Crystal  Symmetry  Functional  Electronic part of the relative permittivity at the r²SCAN level  observed
Li2HfGeO5  P4/nmm  r²SCAN  3.39  -
rocksaline MgWN2  -  r²SCAN  9.94  -
ZnB4O7  Cmcm, #63  r²SCAN  3.13  -
CdAs2  I4122, #98  r²SCAN  12.44  electronic permittivity = 10 (high-frequency reflectivity)
Cd8BeTe9  C222  r²SCAN  10.01  -
Li2MgBr4  Fmmm, #69  r²SCAN  3.28  -
chalcopyrite MgSnAs2  -  r²SCAN  9.63  -
2H-MoSe2  P63/mmc, #194  r²SCAN  12.87  electronic permittivity = 17.1 (2H, in the basal plane, infrared reflectivity)